When GeIn4STe6 [P-3m1, #164] is calculated with rev-vdW-DF2, the density of states N(E) averaged over approximately EF ± 0.4 eV is 0.380 states/eV per atom.
When KGaBr6 [P1] is calculated with r²SCANh, the calculated bandgap is 3.18 eV.
Experiment gives unstrained HfS2 (P-3m1) a band gap of 2.0 eV (indirect). When CdI2-type hafnium disulfide (uniaxially strained by +2% along [0001], zero transverse strain) is calculated with rev-vdW-DF2, the calculated bandgap is 1.00 eV.
We ran HSE06+D3(BJ) on C4H8N10S8 [P-1, #2] and found that its calculated bandgap is 1.87 eV.
We ran GGA-PBEsol on ScInSe2 [R3m] and found that its mean atomic volume is 24.3 Å³ per atom.
We ran OFR2 on BaTaO2 [C2/m] and found that its formation energy per atom is -1.90 eV/atom.
When the Mn-Fe-Al compound MnFe2Al [P4/mmm, #123] (fixed MnFe2Ga cell) is calculated with LDA, the orbital magnetic moment of the most magnetic element is 0.015 μB.
We ran GGA-PBEsol on the sodium scandium indium chloride Na2ScInCl6 [R3, #146] (ε_[1-100] = +1.5%, uniaxial) (remark: doubtful) and found that its electron effective mass is 4.90 m₀.
When the manganese cadmium sulfide MnCdS2 [P-4m2, #115] is calculated with r²SCAN+rVV10 (remark: not the ground state), the highest spin moment of any atom is 4.451 μB and the median optical transition energy is 5.578 eV.
We ran EAM (force field) on the Zr-Ni-Cu compound Zr4NiCu [I422, #97] and found that its mean atomic volume is 17.9 Å³ per atom.
When the vanadium boride V3B2 [P4/mbm, #127] (ε_biax = +1.6% in the (001) plane) is calculated with GGA-PBEsol (remark: doubtful: two programs disagree under PBEsol), the 589 nm reflectivity is 48.87 %, the extinction coefficient κ (λ = 589 nm) is 2.664 and the extinction coefficient κ (λ = 193 nm) is 2.197.
We ran vdW-DF-C09 on AlNaS4Si [I-4, #82] and found that its calculated direct gap Eg,dir is 3.762 eV.
When La2Co4GeSb3 [P-4m2] is calculated with r²SCAN, the mean atomic volume is 19.2 Å³ per atom.
When CsBrF2 [P63/mmc] is calculated with PET-MAD-S 1.6 (machine-learned potential), the stiffness matrix element C11 is 23.20 GPa, the stiffness matrix element C12 is 14.75 GPa, the stiffness matrix element C13 is 12.59 GPa, the stiffness matrix element C33 is 13.33 GPa and the stiffness matrix element C44 is -2.36 GPa.
We ran LMBJ on Al3As2P [I-4m2, #119] (remark: doubtful) and found that its electron effective mass is 0.36 m₀.
We ran HSE on the Y-Ta-Ga compound YTaGa [P4/nmm, #129] and found that its density of states N(E) averaged over approximately EF ± 0.2 eV is 0.363 states/eV per atom.
When the cobalt vanadium germanide CoV3Ge2 [P3m1, #156] is calculated with GGA-PBEsol, the density of states N(E) averaged over approximately EF ± 0.4 eV is 0.993 states/eV per atom, the DOS spin polarization near EF is -1.72 % and the highest spin moment of any atom is 0.341 μB.
We ran PET-OMat-S (machine-learned potential) on the Pt-Li compound Pt5Li4 [I4/mmm, #139] and found that its incompressibility is 112 GPa.
When In3Al2Sb3As2 [Cm] (-2% biaxial strain in the (001) plane) is calculated with HSE, the calculated direct gap Eg,dir is 0.859 eV, the strain energy Es is 7.547 meV/atom and the avg. in-plane stress (+ = tension) is -2.018 GPa.
When thortveitite-type scandium pyrogermanate is calculated with HSE, the calculated direct gap Eg,dir is 6.323 eV.
We ran MACE-MPA-0 (machine-learned potential) on Mg2TiS4 [P-3m1] and found that its incompressibility is 47 GPa.
We ran LDA on the manganese cobalt aluminum germanide Mn2Co4AlGe [P4/mmm, #123] (ε_[001] = +3%, uniaxial) and found that its net magnetic moment μ is 1.13 μB per atom.
We ran r²SCAN on LaNi2SiN [Cmcm] and found that its 589 nm reflectivity is 52.31 %, its real part of the complex refractive index at 589 nm is 2.328, its extinction coefficient κ (λ = 589 nm) is 2.907, its real part of the complex refractive index at 193 nm is 1.837 and its extinction coefficient κ (λ = 193 nm) is 1.437.
When the tungsten ruthenium cobalt silicide W2RuCo2Si4 [P3m1, #156] is calculated with LDA, the mean atomic volume is 14.0 Å³ per atom.